Computed values

We ran DFT (r2SCAN) on monoclinic KFeTe$_{2}$ (C2/m) and found that its largest atomic magnetic moment is 3.34 Bohr magnetons, its saturation magnetisation μ_0M_s is 0.00 T and its energy advantage of parallel spin alignment over the best alternative arrangement is -360.7 meV per magnetic atom. When tetragonal CsSrSb (P4/nmm) is calculated with the RPA on formation and cohesion (on PBEsol's orbitals), the atomisation energy per atom within the random phase approximation (RPA) is 2.56 eV/atom and the formation energy E$_{f}$ at the RPA level is -0.94 eV/atom. We ran the RPA on formation and cohesion (on PBEsol's orbitals) on LiScZr2O6 (Pmn21) and found that its atomisation energy per atom within the random phase approximation (RPA) is 6.59 eV/atom. We ran DFT (PBE) on hexagonal Ti$_{3}$GaB$_{4}$ (P-6m2) and found that its magnetization M is 0.00 μB/atom. When orthorhombic LaSnBr$_{5}$ (Amm2) is calculated with optB86b-vdW, the magnetization M is 0.00 μB/atom. We ran r2SCAN+U on Ba2NiRuO6 (Fm-3m) and found that its ρ is 6.82 g/cc, its decomposition energy (negative if stable) is 21 meV/atom and its density of states at the Fermi level is 0.68 per eV per atom. When Heusler Ni$_{2}$VAl is calculated with DFT (r2SCAN), the ρ is 6.83 g/cc, the decomposition energy (negative if stable) is 40 meV/atom, the crystal binding energy relative to isolated atoms is 4.79 eV/atom and the density of states at the Fermi level is 0.76 per eV per atom. When tetragonal ZnInAlTe$_{4}$ (I-4) is calculated with HSEsol, the volume is 31.3 Å3/atom. When BaCa3O4 (I4/mmm) is calculated with hybrid DFT (HSE06), the formation energy is -2.76 eV/atom. When monoclinic Tl$_{2}$Sn$_{2}$S$_{3}$ (C2/c) is calculated with r2SCAN+rVV10, the formation energy is -0.49 eV/atom. We ran r2SCAN+U on NaTiCl5 (P1) (no spin) and found that its volume is 30.9 Å3/atom. When orthorhombic TlAgTeO$_{3}$ (Iba2) is calculated with r2SCAN+rVV10, the formation energy is -0.84 eV/atom.